First-principles data

crystal  space group  case  theory  remark  result
(100)-oriented CuHg₂BS₄ surface  I4̄, No. 82  10.9 Å thick  r2SCAN  -  ionization potential 5.8 eV
Hf₂TaSn₂Se₁₀  C2/m, No. 12  -  HISS  -  density of states within about 0.4 eV of the Fermi level 0.115 states/eV per atom
Co₃NiO₈  R3̄m, No. 166  neutral Ni_{Co}, 24-atom supercell  r2SCAN+rVV10  -  net spin moment of the cell 5 μB
(110)-oriented Ti₂ZnAl surface  P4/mmm, No. 123  5.9 Å thick  PBEsol  -  surface energy 1.9 J/m²
(110)-oriented Cu₂HgGeSe₂Te₂ surface  Fmm2, No. 42  8.9 Å thick  r2SCAN  -  electron affinity 4.8 eV
Co₂PtNi₃  R3̄m, No. 166  -  OFR2  -  density of states within about 0.4 eV of the Fermi level 1.171 states/eV per atom; spin polarisation near the Fermi level -66.09 %; largest spin moment on one atom 1.893 μB
Pt₅Au₄  I4/mmm, No. 139  -  HSE06  -  density of states within about 0.4 eV of the Fermi level 0.596 states/eV per atom
(010)-oriented Ba₂CaTaO₆ surface  C2/m, No. 12  8.9 Å thick  HISS  -  work function 6.8 eV
TiRu3O8  P2/m  neutral Ti-on-Ru antisite (site 2 of 2), 48-atom cell, from the pure elements  r2SCAN  -  formation energy -5.5 eV
Fr2RbSb  P63/mmc  (0001) surface, 6.0 Å film  PET-MAD-S 1.6 (machine-learned potential)  -  surface energy 0.1 J/m²
VPd₅As  P4/mmm, No. 123  -  r2SCAN  -  lattice constant a 3.949 Å; lattice constant c 6.958 Å
In4TeSe2S  Pm  Ge substituting for In (site 4 of 8), 1 in 16  optPBE-vdW  doubtful: the moment doesn't fit the electron count, so bands are partly filled on this k-mesh  computed gap between filled and empty levels 0.000 eV